First-principles data

Compound	Symmetry	Case	Theory	Remark	Result
AgZn2InTe4	I-42m	Pb substituting for In, 1 in 4	DD-RSH-CAM	doubtful	net spin magnetic moment per cell 1 μB
MgH6Cu3O6Cl2	P-3m1	Li_i^× defect, 36-atom host supercell	DFT (PBEsol)	-	net spin magnetic moment per cell 5 μB; largest atomic spin magnetic moment 0.610 μB